ZrTiS4 (P-4m2) by GGA-PBEsol -> volume 18.8 Å³ per atom